Computed values

| Formula | Symmetry | System | Method | Remark | Result |
|---|---|---|---|---|---|
| hydroxylated monoclinic HfO$_2$(001) surface (7.6 bridging OH/nm²) | - | O atom (in C9H21O3Ti; bonded to C and Ti; one of 2 alike) of the adsorbed product of the step O-H* + Ti(OiPr)4 → O-Ti(OiPr)3* + iPrOH, coverage 0.95 per nm² | PBEsol ΔSCF on r2SCAN+rVV10 geometries | its lab check passed, but had no case like this; the product may have lower forms | E$_B$(O 1s) (adsorbate-free surface E$_{vac}$ = 0, calibrated to one experimental line) 535.98 eV; O 1s CLS relative to the substrate component 0.57 eV |
| NbF$_5$* → NbF$_4$* + F* on Si-terminated NbSi$_2$(10-12) with 13.7 Si/nm² preadsorbed | - | 1.53 nm² cell | optB88-vdW//rev-vdW-DF2 | the same calculation in rev-vdW-DF2 missed its lab check on clean surfaces' barriers; a ligand has nearly left the adsorbed molecule; the layer has a lower arrangement that the search missed | activation energy from the adsorbed reactant 0.02 eV |
| amorphous In-Ga-O with In:Ga = 2:1 | - | O atom (bonded to 2 In and 1 Ga at 1.84 to 2.06 Å), defect-free, quenched sample 6 | r2SCAN | such values missed their lab check; a learned potential made the glass | ¹⁷O quadrupole coupling constant (C_Q) 4.91 MHz; electric field gradient asymmetry parameter 0.35 |
| CuAu-I ordered In$_{0.5}$Ga$_{0.5}$As | P-4m2, no. 115 | Be$_\text{Ga}$–S$_\text{As}$ center, In and Ga in alternate (001) planes (the real alloy is mostly random), charge 0, Cs symmetry | PBEsol at r2SCAN's lattice | - | Be-S bond distance at the defect in the 64-site cell with one k-point 2.266 Å |
| oxalic-acid-induced rupture of the W-O linkage in the WO$_2$(OH)-OWO$_2$OH cluster (a model of WO$_3$) in aqueous solution | - | 3 further explicit waters, etchant at 1 mol/L, a path on which the metal first binds the new group | r2SCAN-D4/SMD//B3LYP-D4 | this method missed its lab check; the metal has fewer neighbors than in many solids, so may react far more easily than its film; the metal may hold too few waters; ωB97M-V's barriers on metals are below measured ones; forms with a further bridge, which can be much lower, were left out | Gibbs free energy of activation ΔG‡ at 25 °C for the greatest climb from the reactants or any previously reached minimum 44.4 kJ/mol; log10 of the Eyring rate constant per bond (s⁻¹) at 25 °C and 1 M etchant 5.0 |
| reaction H$_2$O + SiF$_3$(SiH$_2$OH) → SiH$_3$(OH) + SiF$_3$(OH) in aqueous solution | - | undissociated molecules at 1 mol/L in pure water, no explicit solvent | LC-ωPBE-D3(BJ)/SMD//B3LYP-D4 | checked against only a few measurements | ΔG of reaction (25 °C) -116.2 kJ/mol |
| reaction Ti(CH3)(Cp)* → Ti(CH3)* + (Cp)* on Si/Ti-terminated C54-TiSi2(131) (axes a < b < c) | - | - | harmonic transition-state theory on optB88-vdW//rev-vdW-DF2 | the same calculation in rev-vdW-DF2 missed its lab check on barriers; the saddle has no imaginary mode on a rigid slab; the surface itself rearranges; the barrier may be too low, as DFT didn't follow the whole path; a much lower path may exist; DFT didn't follow the whole path | log10(k$_1$/s⁻¹), forward step, T = 200 °C -5.6; log10(k$_1$/s⁻¹), forward step, T = 300 °C -2.4; log10(k$_1$/s⁻¹), forward step, T = 400 °C -0.1; log10 of the reverse rate constant in s⁻¹ at 300 °C, per site at unit coverages 4.9 |
| amorphous mixed oxide of indium, gallium and zinc in the atomic proportions 2:3:1 | - | In atom (bonded to 7 O; to 6 O without the defect; 3.39 Å from the defect) at interstitial H (charge +1; as a hydroxyl; nearest metals Ga at 2.5 Å, In at 2.6 Å, In at 2.8 Å, In at 2.8 Å and In at 3.1 Å) | LAK on r2SCAN geometries | such values missed their lab check, which had only other elements; a learned potential made the glass | indium-115 quadrupolar coupling C_Q 155 MHz |
| a single H adatom on Mo(100) | - | - | PBEsol | the same calculation in r2SCAN+rVV10 missed its lab check on barriers; the search for paths was incomplete; a saddle lies slightly off the traced path | adatom migration barrier for hopping in the most favourable direction 0.192 eV; adatom migration barrier for hopping in the second most favorable direction 0.204 eV |
| OH-terminated α-Al$_2$O$_3$(0001) with 15.3 bridging OH nm⁻² | - | band of the rock of CH3 bonded to Si (mixed with the bend of OH bonded to two Al; the highest in wavenumber of 3 such; 3 modes per cell) at the reacting site before the step O-SiMe3* + TiCl4 → O-TiCl3* + SiMe3Cl (earlier: SiMe3(NMe2) binds at O-H and loses NMe2 as HNMe2), 1.4 nm² cell | PBEsol | such values missed their lab check in r2SCAN+rVV10 | mean harmonic wavenumber weighted by IR intensity 809 cm^-1 |
| clean Rh(111) single-crystal surface | - | ordered monolayer of the thiol C12H10S (R-SH → RS* + ½ H2, R = biphenyl-4-yl), 4.02 molecules per nm², 2 per cell | optB88-vdW on rev-vdW-DF2 geometries | not checked against measurements | energy change per molecule on reaction of the gas with the uncoated surface (negative if energy is released) -2.75 eV |
| reaction Ir(C2H4)2(Cp)* → Ir(C2H4)(Cp)* + C2H4* on Ir(211) precovered with 7.7 CO per nm² | - | 1.82 nm² cell | harmonic transition-state theory on rev-vdW-DF2 | this method missed its lab check on clean surfaces' barriers; may be too fast, as any rise to the separated fragments isn't counted | log10(k$_1$/s⁻¹), forward step, T = 200 °C 12.1; log10(k$_1$/s⁻¹), forward step, T = 300 °C 12.3; log10(k$_1$/s⁻¹), forward step, T = 400 °C 12.4 |
| amorphous mixed oxide of indium, gallium and zinc in the atomic proportions 4:1:1 | - | mean spectrum of 8 random O atoms, defect-free, quenched sample 7, 1 eV broadening, energy scale calibrated to ZnO's measured peak | LAK with a full core hole on r2SCAN geometries | not checked against measurements; a learned potential made the glass | O K-edge XANES peak height (absolute cross section, peak 1 of 2) 0.90 Mb; σ$_{peak}$ (O K-edge, 2nd of 2 peaks) 0.69 Mb |
| Al-doped tetragonal (P42/nmc) ZrO$_2$ with Al on 12.5% of cation sites and compensating vacancies on 3.12% of O sites | - | clamped to the polar phase's (111) plane at +2% biaxial strain, in its own lowest orientation, one quasi-random Zr28Al4O62 cell | LDA | the same calculation in r2SCAN+rVV10 missed its lab check; the polar phase is strongly distorted; the tetragonal cell is distorted, and is tetragonal only on average | energy difference from the polar Pca2_1 film, E − E$_{film}$(Pca2_1) -23.2 meV per formula unit |
| HCl dissociation (HCl* → Cl* + H*) on Al/Ir-terminated IrAl(110) carrying 7.8 preadsorbed Cl per square nanometre | - | 1.02 nm² cell | optB88-vdW//rev-vdW-DF2 | the same calculation in rev-vdW-DF2 missed its lab check on clean surfaces' barriers; the barrier may be too high, as the path starts above the reactants' lowest state; the layer rearranges into a higher form than its reference, and a lower one may exist | activation energy from the adsorbed reactant 0.87 eV; apparent activation energy relative to the gas-phase reactant 0.67 eV |
| amorphous In-Zn-O with In:Zn = 1:5 | - | In atom (bonded to 5 O; 2.90 Å from the defect) at an O vacancy (charge +2; the missing O was bonded to 2 In and 2 Zn; nearest metals Zn at 2.0 Å, In at 2.4 Å, Zn at 2.6 Å, In at 2.9 Å and Zn at 3.3 Å) | HSE06 on r2SCAN geometries | such values missed their lab check, which had only other elements; a learned potential made the glass | indium-115 quadrupolar coupling C_Q 218 MHz |
| CoSi$_2$ | Fm-3m, no. 225 | Cr diffusing by the vacancy mechanism, on Co's site, paired with a vacancy of Co | PBEsol on r2SCAN geometries | the same calculation in r2SCAN missed its lab check; an upper bound | activation energy of diffusion at a fixed vacancy concentration 1.21 eV |
| gaseous Si(tBu)Cl2 | - | name: (tert-butyl)dichlorosilicon | G0W0@ωB97X-D3(BJ)//ωB97X-D3(BJ) | not checked against measurements | negative of the energy of occupied level 13 relative to vacuum, counted from the highest, degenerate levels grouped 15.5 eV; negative of the energy of occupied level 14 relative to vacuum, counted from the highest, degenerate levels grouped 15.6 eV; negative of the energy of occupied level 15 relative to vacuum, counted from the highest, degenerate levels grouped 16.9 eV; negative of the energy of occupied level 16 relative to vacuum, counted from the highest, degenerate levels grouped 19.0 eV; negative of the energy of occupied level 17 relative to vacuum, counted from the highest, degenerate levels grouped 22.6 eV; negative of the energy of occupied level 18 relative to vacuum, counted from the highest, degenerate levels grouped 25.0 eV |
| MoCl$_5$ adsorbate on the unpassivated Ta-terminated θ-TaN(0001) surface | - | coverage 1.12 per nm², reacted: split into MoCl2 (on Ta) and 3 × Cl (on Ta), 3 Mo-Cl bonds opened | rev-vdW-DF2 | the surface is metastable, as it has a lower form | shortest Mo_ads–Ta_surf bond distance 2.55 Å |
| hydroxylated monoclinic ZrO$_2$(001) surface (7.5 bridging OH/nm²) | - | adsorbed product of the step O-Hf(NEtMe)3* + H2O → O-Hf(NEtMe)2(OH)* + HNEtMe (earlier: Hf(NEtMe)4 binds at O-H and loses NEtMe as HNEtMe), coverage 0.93 per nm² | r2SCAN on r2SCAN+rVV10 geometries | the product may have lower forms | change in vacuum level on adsorption (after minus before) -0.32 eV |
| [Sc(SO$_4$)$_2$(H$_2$O)$_4$]- (solvent: water) | - | pentagonal bipyramidal, singlet, ligand bound by 3 sulfuryl O; ligand, in any protonation state: sulfate | ωB97M-V/SMD//B3LYP-D4 with 12 explicit outer waters | - | intrinsic atomic orbital charge summed over the explicit outer waters -0.03 e |
| a-Ga$_2$O$_3$ | - | O atom (bonded to 3 Ga at 1.81 to 1.91 Å), defect-free, quenched sample 8 | HSE06 on r2SCAN geometries | such values missed their lab check; a learned potential made the glass | ¹⁷O quadrupole coupling constant (C_Q) 6.25 MHz |
| Ni$_2$Si | Pnma, no. 62 | Cl$_\text{i}$ defect, most stable site, Cl next to 4 Ni and 2 Si | r2SCAN | - | Cl vibrational energy ħω (lowest of three modes, frozen host lattice) 27 meV; second-lowest of the three local vibrational mode energies of Cl (host atoms fixed) 33 meV; highest vibrational mode energy ħω of Cl (host atoms fixed) 41 meV |
| bare InP(110) | - | etch step SOCl2(g) → 2 Cl (each on 1 In) + SO (on 1 In and 1 P) (SOCl2 breaking its S-Cl bond), 1.47 nm² cell | RPBE//r2SCAN+rVV10 | not checked against measurements; a lower path may exist | reaction barrier with respect to the adsorbed reactant 0.08 eV; ΔE$_{TS}$ (relative to the separated reactants) 0.31 eV; barrier height for the reverse reaction 1.58 eV; overall activation barrier (maximum energy increase from any state to a subsequent one) 0.31 eV |